Computed values

formula, space group, case, method, remark, E − E(most stable step site) [eV]
cubic platinum (Pt), Fm-3m, "atomic hydrogen adsorbed on the (111) surface, surface: unreconstructed (557), step type: A, terrace width: 13.6 Å, step length per H: 8.3 Å, site: fcc hollow at step, coordination: 1 Pt (terrace) + 2 Pt (step foot)", DFT-PBEsol, not checked against measurements; on a coarse k-mesh; may be a saddle, 0.24
cubic molybdenum (Mo), Im-3m, "atomic nitrogen adsorbed on the (110) surface, unreconstructed, with the step along [1-11], on the vicinal (5 4 -1) surface with terraces 11.5 Å wide, one N per 8.1 Å of step, with N at the step, bonded to 1 Mo of the terrace, 2 Mo of the step's foot and 1 Mo of the step's edge", DFT-PBEsol, not checked against measurements; on a coarse k-mesh; may be a saddle, 0.19
cubic copper (Cu), Fm-3m, "atomic hydrogen adsorbed on the (111) surface, H adsorbed at the close-packed B step (triangular microfacet), coordinated to 2 Cu at its upper edge and 1 at its base, one adsorbate every 7.6 Å along the step, unreconstructed stepped (332) with 11.7 Å wide terraces", DFT-PBEsol, not checked against measurements; on a coarse k-mesh; may be a saddle, 0.19
cubic nickel (Ni), Fm-3m, "atomic sulfur adsorbed on the (111) surface, step-bound S* with 1 Ni of the edge row in its first shell, 1 S* per 7.3 Å of close-packed B step (triangular microfacet), unreconstructed vicinal (332), 11.3 Å terraces", DFT-PBEsol, not checked against measurements; on a coarse k-mesh; may be a saddle, 2.20